DFT results

compound, case, functional, remark, result
amorphous indium gallium oxide with an atomic In:Ga ratio of 1:5, "In atom (bonded to 5 O; to 4 O without the defect; 3.83 Å from the defect) at interstitial H (charge -1; as H on metal; nearest metals Ga at 1.5 Å, In at 2.5 Å, Ga at 2.8 Å, Ga at 2.9 Å and Ga at 3.2 Å)", DFT (r2SCAN), "not checked against measurements; a learned potential made the glass; usually not the lowest form at this charge; without the cell's charged background, about 0.2 eV higher per unit of positive charge; with the core hole its sign may differ", "initial-state chemical shift of the In 1s binding energy from its mean in the defect-free film 0.08 eV; In 1s BE shift (initial state only, same atom, defective minus pristine) -0.26 eV"
amorphous In-Zn oxide (In:Zn = 2:1), "In atom (bonded to 4 O and 1 H; to 5 O without the defect; 2.21 Å from the defect) at an O vacancy holding one H (charge +1; as H on metal; the missing O was bonded to 4 In and 1 Zn; nearest metals Zn at 2.1 Å, In at 2.3 Å, In at 2.3 Å, In at 2.5 Å and In at 2.7 Å)", DFT (r2SCAN), "not checked against measurements; a learned potential made the glass; without the cell's charged background, about 0.2 eV higher per unit of positive charge; with the core hole its sign may differ", "initial-state chemical shift of the In 1s binding energy from its mean in the defect-free film 0.38 eV; In 1s BE shift (initial state only, same atom, defective minus pristine) 0.28 eV"
a-InGaZnO (In:Ga:Zn = 10:1:1), "In atom (bonded to 5 O; 3.03 Å from the defect) at interstitial H (charge +1; as a hydroxyl; nearest metals Zn at 2.5 Å, In at 2.8 Å, In at 2.9 Å, In at 2.9 Å and In at 3.0 Å)", DFT (r2SCAN), "not checked against measurements; a learned potential made the glass; without the cell's charged background, about 0.2 eV higher per unit of positive charge; with the core hole its sign may differ", "initial-state chemical shift of the In 1s binding energy from its mean in the defect-free film -0.07 eV; In 1s BE shift (initial state only, same atom, defective minus pristine) 0.26 eV"
amorphous In2O3, "In atom (with a share of the trapped electrons; neighbours O at 2.14, 2.16, 2.19, 2.22 and 2.29 Å; nearest metal In at 2.86 Å; 2.12 Å from the defect) at an O vacancy (charge 0; the missing O was bonded to 4 In; nearest metals In at 1.9 Å, In at 2.1 Å, In at 2.3 Å, In at 2.8 Å and In at 3.9 Å)", DFT (r2SCAN), not checked against measurements; a learned potential made the glass; the structure isn't a minimum in HSE06; it may ionize in a larger cell; with the core hole its sign may differ, "initial-state chemical shift of the In 1s binding energy from its mean in the defect-free film 0.29 eV; In 1s BE shift (initial state only, same atom, defective minus pristine) 0.22 eV"
amorphous indium gallium oxide with an atomic In:Ga ratio of 2:1, "In atom (neighbours O at 2.02, 2.03, 2.10 and 2.10 Å; nearest metal Ga at 3.14 Å; 2.27 Å from the defect) at an O vacancy (charge +2; the missing O was bonded to 3 In and 1 Ga; nearest metals In at 2.3 Å, Ga at 2.4 Å, In at 2.5 Å, In at 3.2 Å and Ga at 3.5 Å)", DFT (r2SCAN), "not checked against measurements; a learned potential made the glass; without the cell's charged background, about 0.2 eV higher per unit of positive charge; with the core hole its sign may differ", "initial-state chemical shift of the In 1s binding energy from its mean in the defect-free film 0.73 eV; In 1s BE shift (initial state only, same atom, defective minus pristine) 0.60 eV"
amorphous indium gallium oxide with an atomic In:Ga ratio of 1:2, "In atom (bonded to 6 O; 3.23 Å from the defect) at interstitial H (charge -1; as a hydroxyl; nearest metals Ga at 2.4 Å, Ga at 2.5 Å, Ga at 2.7 Å, Ga at 2.8 Å and In at 3.2 Å)", DFT (r2SCAN), "not checked against measurements; a learned potential made the glass; it may ionize in a larger cell; metals trap two of the electrons, and in HSE06 such forms are almost never as stable as charge +1; without the cell's charged background, about 0.2 eV higher per unit of positive charge; with the core hole its sign may differ", "initial-state chemical shift of the In 1s binding energy from its mean in the defect-free film -0.28 eV; In 1s BE shift (initial state only, same atom, defective minus pristine) 0.11 eV"
a-InGaZnO (In:Ga:Zn = 1:4:1), "In atom (bonded to 6 O; 3.50 Å from the defect) at an O vacancy (charge +2; the missing O was bonded to 1 In and 2 Ga; nearest metals Ga at 2.1 Å, In at 2.1 Å, Ga at 2.6 Å, Ga at 3.0 Å and In at 3.5 Å)", DFT (r2SCAN), "not checked against measurements; a learned potential made the glass; without the cell's charged background, about 0.2 eV higher per unit of positive charge; with the core hole its sign may differ", "initial-state chemical shift of the In 1s binding energy from its mean in the defect-free film -0.25 eV; In 1s BE shift (initial state only, same atom, defective minus pristine) 0.01 eV"
amorphous indium zinc oxide with an atomic In:Zn ratio of 5:1, "In atom (bonded to 6 O; 3.97 Å from the defect) at an O vacancy holding one H (charge +1; as H on metal; the missing O was bonded to 3 In and 1 Zn; nearest metals In at 2.1 Å, In at 2.2 Å, In at 2.6 Å, Zn at 3.3 Å and In at 3.4 Å)", DFT (r2SCAN), "not checked against measurements; a learned potential made the glass; without the cell's charged background, about 0.2 eV higher per unit of positive charge; with the core hole its sign may differ", "initial-state chemical shift of the In 1s binding energy from its mean in the defect-free film 0.51 eV; In 1s BE shift (initial state only, same atom, defective minus pristine) 0.02 eV"
amorphous In-Ga-Zn oxide (In:Ga:Zn = 4:1:1), "In atom (bonded to 5 O; 3.77 Å from the defect) at an O vacancy with one H 2.9 Å away (charge -1; as H on metal; the missing O was bonded to 3 In and 1 Zn; the metals nearest to the vacant site are In at 1.9 Å, In at 2.1 Å, Zn at 2.2 Å, In at 2.2 Å and In at 3.6 Å)", DFT (r2SCAN), "not checked against measurements; a learned potential made the glass; it may ionize in a larger cell; metals trap two of the electrons, and in HSE06 such forms are almost never as stable as charge +1; without the cell's charged background, about 0.2 eV higher per unit of positive charge; with the core hole its sign may differ", "initial-state chemical shift of the In 1s binding energy from its mean in the defect-free film 0.01 eV; In 1s BE shift (initial state only, same atom, defective minus pristine) 0.04 eV"
amorphous indium zinc oxide with an atomic In:Zn ratio of 1:1, "In atom (bonded to 6 O; 3.45 Å from the defect) at an O vacancy (charge +2; the missing O was bonded to 3 In and 1 Zn; nearest metals Zn at 1.8 Å, In at 2.5 Å, In at 2.7 Å, In at 2.7 Å and Zn at 3.0 Å)", DFT (r2SCAN), "not checked against measurements; a learned potential made the glass; includes a lasting rearrangement of the glass; without the cell's charged background, about 0.2 eV higher per unit of positive charge; with the core hole its sign may differ", "initial-state chemical shift of the In 1s binding energy from its mean in the defect-free film 0.25 eV; In 1s BE shift (initial state only, same atom, defective minus pristine) 0.12 eV"
a-InGaZnO (In:Ga:Zn = 3:2:1), "In atom (bonded to 6 O; 3.54 Å from the defect) at an O vacancy holding one H (charge -1; as H on metal; the missing O was bonded to 1 In, 1 Ga and 1 Zn; nearest metals In at 1.9 Å, Ga at 2.0 Å, Zn at 2.4 Å, In at 2.5 Å and Ga at 3.0 Å)", DFT (r2SCAN), "not checked against measurements; a learned potential made the glass; it may ionize in a larger cell; metals trap two of the electrons, and in HSE06 such forms are almost never as stable as charge +1; includes a lasting rearrangement of the glass; without the cell's charged background, about 0.2 eV higher per unit of positive charge; with the core hole its sign may differ", "initial-state chemical shift of the In 1s binding energy from its mean in the defect-free film -0.10 eV; In 1s BE shift (initial state only, same atom, defective minus pristine) -0.12 eV"
a-InGaZnO (In:Ga:Zn = 2:3:1), "In atom (bonded to 5 O; 3.87 Å from the defect) at interstitial H (charge -1; as H on metal; nearest metals Zn at 1.6 Å, Ga at 1.7 Å, Ga at 3.2 Å, Ga at 3.5 Å and Zn at 3.6 Å)", DFT (r2SCAN), "not checked against measurements; a learned potential made the glass; usually not the lowest form at this charge; without the cell's charged background, about 0.2 eV higher per unit of positive charge; with the core hole its sign may differ", "initial-state chemical shift of the In 1s binding energy from its mean in the defect-free film -0.24 eV; In 1s BE shift (initial state only, same atom, defective minus pristine) 0.06 eV"
a-InGaZnO (In:Ga:Zn = 2:1:2), "In atom (bonded to 5 O; 3.87 Å from the defect) at interstitial H (charge +1; as a hydroxyl; nearest metals Ga at 2.4 Å, Zn at 2.4 Å, Ga at 2.9 Å, Zn at 3.0 Å and In at 3.3 Å)", DFT (r2SCAN), "not checked against measurements; a learned potential made the glass; without the cell's charged background, about 0.2 eV higher per unit of positive charge; with the core hole its sign may differ", "initial-state chemical shift of the In 1s binding energy from its mean in the defect-free film 0.48 eV; In 1s BE shift (initial state only, same atom, defective minus pristine) 0.02 eV"
a-InGaZnO (In:Ga:Zn = 5:1:6), "In atom (neighbours O at 2.12, 2.12, 2.20, 2.23, 2.27 and 2.30 Å; nearest metal Zn at 2.83 Å), defect-free, quenched sample 5", DFT (r2SCAN), not checked against measurements; a learned potential made the glass, initial-state chemical shift of the In 1s binding energy from its mean in the defect-free film -0.13 eV
a-InGaZnO (In:Ga:Zn = 5:1:3), "In atom (bonded to 6 O; 3.48 Å from the defect) at an O vacancy (charge +2; the missing O was bonded to 2 In and 2 Zn; nearest metals Zn at 2.4 Å, In at 2.6 Å, Zn at 2.6 Å, In at 2.7 Å and In at 3.3 Å)", DFT (r2SCAN), "not checked against measurements; a learned potential made the glass; includes a lasting rearrangement of the glass; without the cell's charged background, about 0.2 eV higher per unit of positive charge; with the core hole its sign may differ", "initial-state chemical shift of the In 1s binding energy from its mean in the defect-free film -0.27 eV; In 1s BE shift (initial state only, same atom, defective minus pristine) -0.03 eV"
a-InGaZnO (In:Ga:Zn = 2:1:1), "In atom (bonded to 5 O; 1.89 Å from the defect) at an O vacancy (charge +2; the missing O was bonded to 1 In, 2 Ga and 1 Zn; nearest metals In at 1.9 Å, Ga at 2.2 Å, Zn at 2.2 Å, Ga at 2.3 Å and Zn at 2.9 Å)", DFT (r2SCAN), "not checked against measurements; a learned potential made the glass; without the cell's charged background, about 0.2 eV higher per unit of positive charge; with the core hole its sign may differ", "initial-state chemical shift of the In 1s binding energy from its mean in the defect-free film 0.92 eV; In 1s BE shift (initial state only, same atom, defective minus pristine) 0.52 eV"